Calculations on Sn<sub>2</sub>NiInCu (space group P3m1) with HSE06 hybrid DFT yield a density of electronic states g(E) within roughly 0.2 eV on either side of the Fermi level of 0.306 states/eV per atom.
Calculations on Al<sub>2</sub>PtCo<sub>2</sub>Ti (space group Amm2) (lattice parameters set to TiCo<sub>2</sub>NiAl<sub>2</sub> values) with DFT-LDA yield a density of electronic states g(E) within roughly 0.2 eV on either side of the Fermi level of 0.786 states/eV per atom and a largest on-site spin moment of 0.003 μ_B.
Calculations on TaSnTiS<sub>6</sub> (space group P3m1) (under uniaxial strain of -0.5% in the [11-20] direction) with optB88-vdW yield a density of electronic states g(E) within roughly 0.2 eV on either side of the Fermi level of 0.308 states/eV per atom, an E<sub>strained</sub> − E<sub>unstrained</sub> of 0.174 meV atom⁻¹ and a σ (uniaxial, tension positive) of -0.680 GPa.
Calculations on In<sub>2</sub>PdY<sub>6</sub> (space group P-62m) with WC yield a density of electronic states g(E) within roughly 0.2 eV on either side of the Fermi level of 1.538 states/eV per atom.